Simulation summary

compound	system	theory	remark	ΔE_rxn (species adsorbed separately) [eV]
reaction acac* → CH3C(CH)O* + CH3CO* on Al/Cu-terminated η2-CuAl(001) (axes b < c < a)	acac: acetylacetonate	RPBE//rev-vdW-DF2	not checked against measurements	0.03
HCHO* → HCO* + H* on Mo(110) already carrying 1.8 × 10¹⁴ CH2CHCHCH2/cm²	1.12 nm² of surface per periodic cell	r2SCAN+rVV10//rev-vdW-DF2	not checked against measurements; the layer has a lower arrangement that the search missed	-0.68
SiH2I2* → SiHI2* + H* step on PtSi(011) with Si termination, axes b < a < c, and 6.3 Cl per nm² preadsorbed	1.58 nm² of surface per periodic cell	RPBE//rev-vdW-DF2	not checked against measurements; the surface itself rearranges	1.59
the reaction HCOOH* → HCO* + OH* on Ru(0001) precovered with 2.0 CH2CHCHCH2 per nm²	1.02 nm² cell	RPBE//rev-vdW-DF2	not checked against measurements; an adsorbed state may be short-lived	-0.09